Simulation summary

Q: What does PET-MAD-S 1.6 (machine-learned potential) give for MgTiZnGa in Pmmm?
A: The mean atomic volume is 16.1 A^3/atom.